Computed values

[harmonic transition-state theory on rev-vdW-DF2] the reaction Ru(C2H5)Cp(CO)2* + O* → Ru(cyclo[CCHCHCHCH])(C2H5)(CO)2* + OH* on Ru(10-11) (remark: this method missed its lab check on barriers; a lower minimum lies just before the saddle): log10 of the forward rate constant in s⁻¹ (200 °C, per site at unit coverages) = 7.4, log10 of the forward rate constant in s⁻¹ (300 °C, per site at unit coverages) = 8.4, log10 of the forward rate constant in s⁻¹ (400 °C, per site at unit coverages) = 9.1
[harmonic transition-state theory on r2SCAN+rVV10//rev-vdW-DF2] *MoO2Br2 → *MoO2Br + *Br on Mo(110) predosed with silicon to 10.7 atoms nm⁻², A = 1.12 nm² (remark: the same calculation in rev-vdW-DF2 missed its lab check on clean surfaces' barriers; an adsorbed state may be short-lived; no saddle, as the path falls straight to the products; may be too fast, as any rise to the separated fragments isn't counted): log10 of the forward rate constant in s⁻¹ (200 °C) = 12.9, log10 of the forward rate constant in s⁻¹ (300 °C) = 12.8, log10 of the forward rate constant in s⁻¹ (400 °C) = 12.8
[harmonic transition-state theory on r2SCAN+rVV10//rev-vdW-DF2] C2H4(a) → 2 CH2(a) over Rh(211) (remark: the same calculation in rev-vdW-DF2 missed its lab check on barriers; the slab's lower magnetic state isn't used): log10 of the forward rate constant in s⁻¹ (200 °C) = 1.1, log10 of the forward rate constant in s⁻¹ (300 °C) = 3.2, log10 of the forward rate constant in s⁻¹ (400 °C) = 4.7, log10 of the backward rate constant in s⁻¹ (300 °C, per site at unit coverages) = 4.6, log10 of the reaction probability per collision from the gas (300 °C) = 0.0
[harmonic transition-state theory on optB88-vdW//rev-vdW-DF2] reaction Al(Me-amd)* → Al* + Me-amd* on Al-terminated θ-CuAl2(001) precovered with 8.2 N per nm², 1.46 nm² cell, Me-amd: N,N'-dimethylacetamidinate (remark: the same calculation in rev-vdW-DF2 missed its lab check on clean surfaces' barriers; the surface itself rearranges; the saddle has no imaginary mode on a rigid slab; the search may have missed a lower arrangement of the layer; may include a further rebuilding of the surface; the barrier may be too low, as DFT didn't follow the whole path; DFT didn't follow the whole path): log10 of the forward rate constant in s⁻¹ (200 °C) = 0.3, log10 of the forward rate constant in s⁻¹ (300 °C) = 2.1, log10 of the forward rate constant in s⁻¹ (400 °C) = 3.3